DFT results

1. CH3CH2C(O)CHCHCHCH/Mo(110): rev-vdW-DF2 q_Bader(ads) -2.05 e, adsorption-induced work function shift Δφ for a surface area of 1.12 nm² per adsorbate -0.77 eV, top harmonic vibrational frequency of the adsorbed species 3036 cm⁻¹